Calculated properties

hybrid DFT (HSE06) predicts that AgGaS₂(100) surface (#31) (thickness t = 3.9 Å) has a nearest-neighbor distance averaged over all atoms of 2.250 angstrom, a slab thickness between the outermost nuclei of 2.795 angstrom and a shortest interatomic distance of 2.165 angstrom. hybrid DFT (HSE06) predicts that the (010) surface of Mg2HgSe3 (Cc) (12.7 Å film) has a nearest-neighbor distance averaged over all atoms of 2.555 angstrom, a slab thickness between the outermost nuclei of 10.90 angstrom and a shortest interatomic distance of 2.505 angstrom. hybrid DFT (HSE06) gives KMgSbCl₆(112̄0) surface (#149) (thickness t = 13.4 Å) a nearest-neighbor distance averaged over all atoms of 2.514 angstrom, a slab thickness between the outermost nuclei of 12.54 angstrom and a shortest interatomic distance of 2.285 angstrom. DFT (PBEsol) gives NbCo₃(001) surface (#59) (thickness t = 9.0 Å) a nearest-neighbor distance averaged over all atoms of 2.433 angstrom, a slab thickness between the outermost nuclei of 7.349 angstrom and a shortest interatomic distance of 2.375 angstrom. DFT (PBEsol) predicts that ScFeCo₂Sb₂(010) surface (#31) (thickness t = 8.2 Å) has a nearest-neighbor distance averaged over all atoms of 2.417 angstrom, a slab thickness between the outermost nuclei of 6.234 angstrom and a shortest interatomic distance of 2.217 angstrom. DFT (r2SCAN) predicts that Nb₃IrPt₂(101) surface (#123) (thickness t = 10.9 Å) has a nearest-neighbor distance averaged over all atoms of 2.731 angstrom, a slab thickness between the outermost nuclei of 9.893 angstrom and a shortest interatomic distance of 2.651 angstrom. DFT (r2SCAN) predicts that the (110) surface of HfFeIrGa (F-43m) (6.5 Å film) has a nearest-neighbor distance averaged over all atoms of 2.602 angstrom, a slab thickness between the outermost nuclei of 4.596 angstrom and a shortest interatomic distance of 2.578 angstrom. DFT (r2SCAN) gives Al₂B₃As₃Sb₂(010) surface (#44) (thickness t = 3.7 Å) a nearest-neighbor distance averaged over all atoms of 2.218 angstrom, a slab thickness between the outermost nuclei of 3.511 angstrom and a shortest interatomic distance of 1.995 angstrom. DFT (PBEsol) predicts that the (11-20) surface of AuInBi (P3m1) (4.7 Å film) has a nearest-neighbor distance averaged over all atoms of 2.817 angstrom, a slab thickness between the outermost nuclei of 2.731 angstrom and a shortest interatomic distance of 2.735 angstrom. DFT (r2SCAN) gives La₅Ag₄Sn(110) surface (#123) (thickness t = 10.5 Å) a nearest-neighbor distance averaged over all atoms of 3.165 angstrom, a slab thickness between the outermost nuclei of 9.053 angstrom and a shortest interatomic distance of 3.115 angstrom. HSE06+D3 predicts that a two-dimensional crystal of PtSSe (#6) (N = 2 layers) has a nearest-neighbor distance averaged over all atoms of 2.409 angstrom, a vertical height h between the lowest and highest atoms of 8.189 angstrom and a mean spacing of neighbouring layers of 5.346 angstrom. DFT (r2SCAN) gives Sc₄PdCu₂Ga(101̄0) surface (#166) (thickness t = 6.6 Å) a nearest-neighbor distance averaged over all atoms of 2.696 angstrom, a slab thickness between the outermost nuclei of 5.348 angstrom and a shortest interatomic distance of 2.536 angstrom. hybrid DFT (HSE06) predicts that RbNbCl₆(112̄0) surface (#148) (thickness t = 9.4 Å) has a nearest-neighbor distance averaged over all atoms of 2.475 angstrom, a slab thickness between the outermost nuclei of 8.770 angstrom and a shortest interatomic distance of 2.315 angstrom. DFT (r2SCAN) gives LaYAg₂(110) surface (#225) (thickness t = 5.2 Å) a nearest-neighbor distance averaged over all atoms of 2.967 angstrom, a slab thickness between the outermost nuclei of 3.182 angstrom and a shortest interatomic distance of 2.930 angstrom. DFT (r2SCAN) gives Hf₄PdCu(110) surface (#123) (thickness t = 4.5 Å) a nearest-neighbor distance averaged over all atoms of 2.627 angstrom, a slab thickness between the outermost nuclei of 2.144 angstrom and a shortest interatomic distance of 2.561 angstrom. DFT (r2SCAN) gives the (001) surface of Ta3Mo (Pmma) (9.2 Å film) a nearest-neighbor distance averaged over all atoms of 2.739 angstrom, a slab thickness between the outermost nuclei of 6.807 angstrom and a shortest interatomic distance of 2.684 angstrom. DFT (r2SCAN) gives the (100) surface of Mg4Bi2N (I4/mmm) (6.5 Å film) a nearest-neighbor distance averaged over all atoms of 2.403 angstrom, a slab thickness between the outermost nuclei of 4.821 angstrom and a shortest interatomic distance of 2.131 angstrom. r2SCAN+rVV10 predicts that a sheet of CoTeMoO6 (P21212) (1 layer) (remark: not the ground state) has a nearest-neighbor distance averaged over all atoms of 1.846 angstrom, a vertical height h between the lowest and highest atoms of 7.483 angstrom, a lattice parameter a of 5.013 angstrom and a lattice parameter b of 5.232 angstrom. DFT (PBEsol) gives L10 FeNi(110) surface (#123) (thickness t = 3.5 Å) a nearest-neighbor distance averaged over all atoms of 2.392 angstrom, a slab thickness between the outermost nuclei of 1.687 angstrom and a shortest interatomic distance of 2.373 angstrom. DFT (r2SCAN) gives RhAg₃Zn₄(110) surface (#123) (thickness t = 10.8 Å) a nearest-neighbor distance averaged over all atoms of 2.642 angstrom, a slab thickness between the outermost nuclei of 8.803 angstrom and a shortest interatomic distance of 2.505 angstrom. DFT (r2SCAN) predicts that LaPtAs(110) surface (#109) (thickness t = 7.4 Å) has a nearest-neighbor distance averaged over all atoms of 2.667 angstrom, a slab thickness between the outermost nuclei of 6.281 angstrom and a shortest interatomic distance of 2.452 angstrom. DFT (PBEsol) gives a film with its surfaces parallel to the (110) planes of Sc₃BC₃ (~12 Å thick, indexed on the ordered crystal's axes, outermost Sc replaced by Hf) a nearest-neighbor distance averaged over all atoms of 1.892 angstrom, a vertical height h between the lowest and highest atoms of 9.514 angstrom and a separation between a replacement atom and the closest atom in the rest of the thin film of 2.145 angstrom. DFT (PBEsol) gives NpB₁₂(001) surface (#225) (thickness t = 11.1 Å) a nearest-neighbor distance averaged over all atoms of 1.752 angstrom, a slab thickness between the outermost nuclei of 9.646 angstrom and a shortest interatomic distance of 1.629 angstrom. DFT (r2SCAN) gives α-B(101̄1) surface (#166) (thickness t = 8.0 Å) a nearest-neighbor distance averaged over all atoms of 1.688 angstrom, a slab thickness between the outermost nuclei of 6.678 angstrom and a shortest interatomic distance of 1.582 angstrom. r2SCAN+D3(BJ) gives a two-dimensional crystal of In₂Sb₂S₃Te₃ (#6) (N = 2 layers) a nearest-neighbor distance averaged over all atoms of 2.712 angstrom, a vertical height h between the lowest and highest atoms of 16.95 angstrom and a mean spacing of neighbouring layers of 9.760 angstrom. DFT (r2SCAN) gives Pd₃S₂(101̄1) surface (#155) (thickness t = 8.7 Å) a nearest-neighbor distance averaged over all atoms of 2.386 angstrom, a slab thickness between the outermost nuclei of 6.526 angstrom and a shortest interatomic distance of 2.357 angstrom. DFT (r2SCAN) gives TiRuO₄(001) surface (#14) (thickness t = 4.9 Å) a nearest-neighbor distance averaged over all atoms of 1.850 angstrom, a slab thickness between the outermost nuclei of 3.898 angstrom and a shortest interatomic distance of 1.821 angstrom. DFT (r2SCAN) predicts that Mg₃Y₄Ru₂(110) surface (#10) (thickness t = 13.6 Å) has a nearest-neighbor distance averaged over all atoms of 2.730 angstrom, a slab thickness between the outermost nuclei of 12.89 angstrom and a shortest interatomic distance of 2.434 angstrom. DFT (r2SCAN) predicts that Mn₅FeCo₆(010) surface (#65) (thickness t = 6.0 Å) has a nearest-neighbor distance averaged over all atoms of 2.447 angstrom, a slab thickness between the outermost nuclei of 4.078 angstrom and a shortest interatomic distance of 2.438 angstrom. r2SCAN+D3(BJ) gives a two-dimensional crystal of NiTeS (#156) (1-layer) a nearest-neighbor distance averaged over all atoms of 2.373 angstrom, a vertical height h between the lowest and highest atoms of 2.590 angstrom and a lattice parameter a of 3.504 angstrom. DFT (PBEsol) predicts that a (101) film of Ag2In (about 8 Å thick ({610} on the underlying cubic axes), with Sn for the outermost In) has a nearest-neighbor distance averaged over all atoms of 2.859 angstrom, a vertical height h between the lowest and highest atoms of 7.550 angstrom and a separation between a replacement atom and the closest atom in the rest of the thin film of 2.873 angstrom. DFT (PBEsol) gives V₃Fe₂(110) surface (#123) (thickness t = 8.1 Å) a nearest-neighbor distance averaged over all atoms of 2.375 angstrom, a slab thickness between the outermost nuclei of 6.226 angstrom and a shortest interatomic distance of 2.248 angstrom.